Compound  Space group  Theory  Volume [Å³/atom]
Ti3P  #62  r2SCAN  15.5
TiPbCa2O6  #31  PBEsol  12.3